At the DFT-PBEsol level, Co2O3 [R-3c] shows a hole effective mass m_h* harmonically averaged over directions of 3.468 m0.
At the DFT (LDA) level, SbAs7S12 [Pm] (remark: doubtful) shows a hole effective mass m_h* harmonically averaged over directions of 0.692 m0.